First-principles data

Sn<sub>2</sub>Cu<sub>2</sub>Sr (space group No. 12), [001] axis strained uniaxially by -1%
functional: PET-MAD-S 1.6 (machine-learned potential)
cell volume per atom: 22 Å³/atom

ZnBeI<sub>2</sub>Br<sub>2</sub> (space group No. 5)
functional: rVV10
cell volume per atom: 32 Å³/atom